Calculated properties

single adatom of Fe at a step of type A (square microfacet) on Rh(111) | r2SCAN+rVV10 (remark: the slab's magnetism may be an artefact) | step-foot site energy referenced to the terrace: -0.988 eV
amorphous In-Ga oxide (In:Ga = 1:5), O atom (bonded to 2 In and 1 Ga; 2.80 Å from the defect) at an O vacancy holding one H (charge -1; as H on metal; the missing O was bonded to 1 In and 2 Ga; nearest metals Ga at 1.3 Å, Ga at 1.8 Å, In at 2.4 Å, Ga at 3.1 Å and Ga at 3.6 Å) | r²SCAN (remark: not checked against measurements; a learned potential made the glass; the structure isn't a minimum in HSE06; it may ionize in a larger cell; metals trap two of the electrons, and in HSE06 such forms are almost never as stable as charge +1; without the cell's charged background, about 0.2 eV higher per unit of positive charge; with the core hole its sign may differ) | initial-state contribution to the O 1s binding energy shift from the average over O atoms in the defect-free film: -0.59 eV | ΔE<sub>B</sub>(O 1s, initial state) with respect to the same site in the defect-free cell: -0.15 eV
m-HfO<sub>2</sub>(001)/a-SiO<sub>2</sub> heterostructure, Hf atom (bonded to 6 O at 2.07 to 2.53 Å and 1 Hf at 3.24 Å; 1.7 Å from the defect's centre; 1.4 Å into the monoclinic HfO2 from the interface) at an O vacancy (charge 0; 0.7 Å into the monoclinic HfO2 from the interface) in a stack | HSE (remark: one small model of the interface) | IAO-derived net atomic charge q(Hf) in the ground state: 1.22 e
amorphous indium gallium zinc oxide with an atomic ratio of In:Ga:Zn = 1:4:1, Zn atom (bonded to 5 O at 1.99 to 2.29 Å), quenched structure 6, no defects | LAK on r2SCAN geometries (remark: such values missed their lab check; a learned potential made the glass) | ⁶⁷Zn quadrupolar coupling constant C_Q: 15.8 MHz
(0001)-oriented wurtzite AlN between shorted (111)-oriented vanadium electrodes, 8 cation layers thick, bcc V strained to match the film, abrupt interfaces, single domain | HSE06 band edges on the r2SCAN+rVV10 line-up (remark: this method missed its lab check; an electrode reconstructed) | φ<sub>Bn</sub> at the interface where P points from the electrode into the film: 2.72 eV | electron SBH at the interface on the head side of the polarization vector: 2.48 eV | Schottky barrier for holes Φ<sub>Bp</sub> (P away from the contact): 2.94 eV | hole Schottky barrier height with polarization pointing toward the interface: 3.18 eV
reaction Ni(Me-amd)2* + H* → Ni(Me-amd)* + HMe-amd* on Al-terminated Ni2Al3(10-11), HMe-amd: N,N'-dimethylacetamidine, Me-amd: N,N'-dimethylacetamidinate | rev-vdW-DF2 (remark: this method missed its lab check; the saddle is only one stage's, and another may be higher; a lower path, on which other bonds change too, may exist; the barrier may be far too high, as the path may not begin at the reactant's lowest pose; DFT didn't follow the whole path) | reaction barrier referenced to the separately adsorbed reactants: 1.47 eV
ZrB2 (P6/mmm), cleavage on the (10-10) plane, AlB2-type structure, cut between atomic planes 0.91 Å apart, with B outermost on one side and Zr on the other | r²SCAN | dangling-bond density of the as-cut surface: 62.2 per nm² | P-wave modulus perpendicular to the plane: 575 GPa
wurtzite BeO (P6<sub>3</sub>mc), Na diffusing interstitially, path: the lowest for long-range travel within one plane, charge +1 | r²SCAN (remark: not checked against measurements) | lowest eigenvalue of the saddle-point elastic dipole tensor relative to the orientation-averaged ground state (positive for lattice expansion): -3.5 eV | intermediate principal value of the saddle-point elastic dipole tensor relative to the orientation-averaged ground state (positive = expansive): -3.5 eV | largest principal value of the saddle-point elastic dipole tensor relative to the orientationally averaged ground-state dipole tensor (positive for lattice expansion): 8.0 eV
Al(CH3)3 adsorbed on Al-terminated RuAl(100) precovered with 1.9 dmbd per nm², 1.61 nm² cell, dmbd: 2,3-dimethylbutadiene | rev-vdW-DF2 (remark: this method missed its lab check on clean surfaces; the clean surface's cell may differ in width) | adsorption energy penalty vs. the clean surface (positive = weaker binding): 0.38 eV
ordered Hf<sub>0.5</sub>Zr<sub>0.5</sub>O<sub>2</sub> (Pc), Sr<sub>Hf</sub>, total magnetic moment 1 μB for q = +1 and 0 μB for q = 0 | HISS (remark: the same atoms are lower as another defect) | generalised configuration coordinate offset ΔQ between the +1 and 0 charge states: 2.87 amu^½ Å | maximum displacement of any atom between the q = +1 and q = 0 geometries: 0.20 Å
ordered Mg<sub>0.25</sub>Zn<sub>0.75</sub>Se (P-43m), Fe<sub>Mg</sub>, atomically ordered alloy | r2SCAN with HSE06 band edges (remark: less sure for a partly filled d or f shell; the host's gap may be too narrow; this method missed its lab check) | trap level E<sub>t</sub> − E<sub>v</sub> (1+/0): 0.99 eV | trap depth E<sub>c</sub> − E<sub>t</sub> (1+/0): 1.65 eV
Mo (Im-3m), ordered alloy with Ti substituting for 1 of 16 Mo atoms, Mo<sub>15</sub>Ti (Pm-3m), neutral cell, [100] uniaxial tension with lateral and shear stresses relaxed | r²SCAN (remark: not checked against measurements; earlier instabilities weren't tested) | tensile σ<sub>ideal</sub> (first true-stress peak): 31.4 GPa | ε<sub>eng</sub> at peak tensile stress: 15 %